First-principles data

GFN1-xTB (tight binding) gives trigonal InGaP2 [P3m1] (-1.6% biaxial strain in the (0001) plane) a lowest ω_opt(Γ) (< 0 if imaginary) of 52.06 cm⁻¹. DFT (PBEsol) predicts that rhombohedral Sb [R-3m] (at 3 GPa) has a lowest ω_opt(Γ) (< 0 if imaginary) of 75.45 cm⁻¹. DFT (PBE) gives monoclinic Cu2H2OS [Pm] a lowest ω_opt(Γ) (< 0 if imaginary) of -72.72 cm⁻¹. DFT (PBEsol) predicts that ε-FeSi [P213] (-1% biaxial strain in the (111) plane) has a lowest ω_opt(Γ) (< 0 if imaginary) of 213.7 cm⁻¹.